{"compound": "AgCuIrO4", "space_group": "Imma", "method": "DFT-HSE06", "calculated lowest direct bandgap [eV]": 0.45}
{"compound": "At2 Cs1", "space_group": "I4/mmm", "method": "r2SCAN+rVV10", "energy above hull (E_hull) [meV per atom]": 33, "mass density [g/cc]": 5.54, "formation enthalpy with spin-orbit coupling [eV per atom]": -0.979}
{"compound": "In2HfF6", "space_group": "P-3m1", "method": "DFT-r2SCAN", "In 5s electron count per atom (filled states)": 1.5, "occupied In 5s band center relative to the valence band maximum [eV]": -3.12, "In 5p electron count per atom (filled states)": 0.7, "occupied In 5p band center relative to the valence band maximum [eV]": -4.06, "Hf 5d electron count per atom (filled states)": 1.4, "occupied Hf 5d band center relative to the valence band maximum [eV]": -6.95}
{"compound": "Ge1 Li1 Mg1 Na1", "space_group": "F-43m", "method": "r2SCAN+SOC", "split-off energy Δso [eV]": 0.18, "spin splitting of the valence band [meV]": 0.00, "spin-orbit-induced spin splitting in the conduction band [meV]": 0.00}
{"compound": "Ca2 Mg1 Si2", "space_group": "C2/m", "method": "DFT-r2SCAN", "average Bader charge of Ca [e]": 1.34, "average Bader charge of Mg [e]": 1.47, "average Bader charge of Si [e]": -2.08}
{"compound": "Sr2RhTiO6", "space_group": "C2/m", "method": "DFT-HSE06", "calculated band gap [eV]": 0.00}
{"compound": "KCu2HfBr8", "space_group": "P-1", "method": "r2SCAN+U+rVV10", "Cu-projected spin moment magnitude from a calculation with spin-orbit coupling [μB]": 0.26}
{"compound": "Cu2AuSn", "space_group": "Ama2", "method": "DFT-r2SCAN", "real part of the dielectric constant at a wavelength of 633 nm": -12, "imaginary dielectric function ε2(633 nm)": 20}
{"compound": "RbLiCu2Cl4", "space_group": "I222", "method": "r2SCAN+rVV10", "distance between the nearest copper and chlorine atoms [Å]": 2.14, "distance between the nearest lithium and chlorine atoms [Å]": 2.37, "distance between the nearest rubidium and chlorine atoms [Å]": 3.31}
{"compound": "Cs1 Gd2 Li1 O4", "space_group": "Cmcm", "method": "DFT-r2SCAN", "average Bader volume per Cs atom [Å^3]": 29.7, "average Bader volume per Li atom [Å^3]": 2.9, "average Bader volume per Gd atom [Å^3]": 15.4, "average Bader volume per O atom [Å^3]": 15.7}
{"compound": "TaTcS4", "space_group": "Pm", "method": "r2SCAN+rVV10", "EFG Vzz (Ta) [×10²¹ V/m²]": -21.4, "electric field gradient asymmetry η at the tantalum nucleus": 0.43, "absolute value of the nuclear quadrupole coupling constant of tantalum [MHz]": 1644, "highest Ta NQR frequency [MHz]": 346, "EFG Vzz (Tc) [×10²¹ V/m²]": 11.2, "electric field gradient asymmetry η at the technetium nucleus": 0.07}
{"compound": "BaAg3F12", "space_group": "R-3c", "method": "DFT-r2SCAN", "saturation magnetisation μ_0M_s [T]": 0.050, "P(EF) [%]": -99}